Compound	System	Method	Ti-O distance (bond to the leaving group) [Å]	Magnitude of the imaginary frequency [cm-1]
second transition state for Ti–O bond breaking in TiO2 wet etching by aqueous F⁻ (cluster model Ti(OH)3-OTi(OH)3)	1 further explicit water, etchant at 1 mol/L, a path on which the metal first binds the new group; at this point: Ti-O breaks	B3LYP-D4/C-PCM	2.845	109
transition state in the aqueous cleavage of the Ti-O bond of Ti(OSiH3)2(OH)-OSiH3 (a cluster model of a silicate of Ti) by water	3 further explicit waters, in pure water, hydrolysis; at this point: Ti-O breaks	B3LYP-D4/C-PCM	2.834	56